rev-vdW-DF2//r2SCAN+rVV10 run on SiO2(101) (α-cristobalite, 4.9 single silanols/nm²), reaction O-H* + SiCl4 + NMe3 → O-SiCl3* + NMe3·HCl (first ligand exchange), in-plane supercell area of 1.63 nm² (remark: not checked against measurements) finished: joint adsorption energy of both molecules before reaction, negative if bound = -1.31 eV, energy of the separated products relative to the separated reactants = -1.05 eV, ΔE from infinitely separated reactants to infinitely separated products for the best of the sites tested = -1.19 eV, energy change on going from infinitely separated reactants to surface-bound products, before any desorb = -2.37 eV, desorption energy E_des of the gaseous product = 1.33 eV